Calculated properties

Task: estimate the r²SCAN result for the 99Ru Mössbauer parameters of orthorhombic Mg₂FeRuGe₂ [Ibam].
Answer: δ_IS (Ru, rel. to Ru metal) -0.43 mm/s, Ru quadrupole coupling constant 0.42 mm/s, electric field gradient V_zz at Ru 5.36 ×10²¹ V/m² and Ru quadrupolar asymmetry parameter η_Q 0.90

Q: What does r²SCAN give for the 99Ru Mössbauer parameters of tetragonal Zr₃NbRu₂ [P4/mmm]?
A: The δ_IS (Ru, rel. to Ru metal) is -0.04 mm/s, the Ru quadrupole coupling constant is -0.11 mm/s, the electric field gradient V_zz at Ru is -1.40 ×10²¹ V/m² and the Ru quadrupolar asymmetry parameter η_Q is 0.00.

Q: What does r²SCAN give for the 99Ru Mössbauer parameters of monoclinic SrCuRuO₅ [C2/c]?
A: The δ_IS (Ru, rel. to Ru metal) is 0.25 mm/s, the Ru quadrupole coupling constant is -0.29 mm/s, the electric field gradient V_zz at Ru is -3.78 ×10²¹ V/m² and the Ru quadrupolar asymmetry parameter η_Q is 0.72.

Task: estimate the r²SCAN result for the 99Ru Mössbauer parameters of orthorhombic ScRuH [Pmma].
Answer: δ_IS (Ru, rel. to Ru metal) -0.26 mm/s, Ru quadrupole coupling constant -0.15 mm/s, electric field gradient V_zz at Ru -1.88 ×10²¹ V/m² and Ru quadrupolar asymmetry parameter η_Q 0.67

Task: estimate the r²SCAN result for the 99Ru Mössbauer parameters of orthorhombic RuRhInSn [Pmmm].
Answer: δ_IS (Ru, rel. to Ru metal) -0.83 mm/s, Ru quadrupole coupling constant -0.20 mm/s, electric field gradient V_zz at Ru -2.61 ×10²¹ V/m² and Ru quadrupolar asymmetry parameter η_Q 0.82

Task: estimate the r²SCAN result for the 99Ru Mössbauer parameters of orthorhombic La₃RuC₃ [Cmcm].
Answer: δ_IS (Ru, rel. to Ru metal) 0.32 mm/s, Ru quadrupole coupling constant 0.69 mm/s, electric field gradient V_zz at Ru 8.93 ×10²¹ V/m² and Ru quadrupolar asymmetry parameter η_Q 0.78

Q: What does r²SCAN give for the 99Ru Mössbauer parameters of hexagonal Sc₆RuGe₂ [P6̄2m]?
A: The δ_IS (Ru, rel. to Ru metal) is 0.30 mm/s, the Ru quadrupole coupling constant is 0.52 mm/s, the electric field gradient V_zz at Ru is 6.73 ×10²¹ V/m² and the Ru quadrupolar asymmetry parameter η_Q is 0.00.

Q: What does r²SCAN give for the 99Ru Mössbauer parameters of tetragonal MgRuSn [P4/nmm]?
A: The δ_IS (Ru, rel. to Ru metal) is -0.54 mm/s, the Ru quadrupole coupling constant is 0.35 mm/s, the electric field gradient V_zz at Ru is 4.56 ×10²¹ V/m² and the Ru quadrupolar asymmetry parameter η_Q is 0.00.

Q: What does r²SCAN give for the 99Ru Mössbauer parameters of monoclinic Nb₆Mo₃Ru [P2₁/m]?
A: The δ_IS (Ru, rel. to Ru metal) is 0.06 mm/s, the Ru quadrupole coupling constant is -0.09 mm/s, the electric field gradient V_zz at Ru is -1.13 ×10²¹ V/m² and the Ru quadrupolar asymmetry parameter η_Q is 0.50.

Task: estimate the r²SCAN result for the 99Ru Mössbauer parameters of rhombohedral Sr₂AlRuO₆ [R3̄m].
Answer: δ_IS (Ru, rel. to Ru metal) 0.06 mm/s, Ru quadrupole coupling constant 0.01 mm/s, electric field gradient V_zz at Ru 0.121 ×10²¹ V/m² and Ru quadrupolar asymmetry parameter η_Q 0.00

Task: estimate the r²SCAN result for the 99Ru Mössbauer parameters of tetragonal CaRu₂SiP [I4mm].
Answer: δ_IS (Ru, rel. to Ru metal) -0.37 mm/s, Ru quadrupole coupling constant 0.41 mm/s, electric field gradient V_zz at Ru 5.27 ×10²¹ V/m² and Ru quadrupolar asymmetry parameter η_Q 0.25

Task: estimate the r²SCAN result for the 99Ru Mössbauer parameters of tetragonal TbRu₂Ge₂ [I4/mmm].
Answer: δ_IS (Ru, rel. to Ru metal) -0.45 mm/s, Ru quadrupole coupling constant 0.35 mm/s, electric field gradient V_zz at Ru 4.54 ×10²¹ V/m² and Ru quadrupolar asymmetry parameter η_Q 0.00

Task: estimate the r²SCAN result for the 99Ru Mössbauer parameters of monoclinic NaLiRuO₃ [C2/m].
Answer: δ_IS (Ru, rel. to Ru metal) -0.27 mm/s, Ru quadrupole coupling constant 0.67 mm/s, electric field gradient V_zz at Ru 8.66 ×10²¹ V/m² and Ru quadrupolar asymmetry parameter η_Q 0.00

Task: estimate the r2SCAN+rVV10 result for the 99Ru Mössbauer parameters of orthorhombic (O₂)RuF₅ [Immm].
Answer: δ_IS (Ru, rel. to Ru metal) -0.12 mm/s, Ru quadrupole coupling constant 1.78 mm/s, electric field gradient V_zz at Ru 23.0 ×10²¹ V/m² and Ru quadrupolar asymmetry parameter η_Q 0.01

Q: What does r²SCAN give for the 99Ru Mössbauer parameters of cubic Ba₂TmRuO₆ [Fm3̄m]?
A: The δ_IS (Ru, rel. to Ru metal) is 0.07 mm/s and the Ru quadrupole coupling constant is 0.00 mm/s.

Q: What does r²SCAN give for the 99Ru Mössbauer spectrum of Ru2PdGa3 [P4/mmm]?
A: The δ_IS (Ru, rel. to Ru metal) is -0.62 mm/s, the Ru quadrupole coupling constant is 0.14 mm/s, the electric field gradient V_zz at Ru is 1.75 ×10²¹ V/m² and the Ru quadrupolar asymmetry parameter η_Q is 0.00.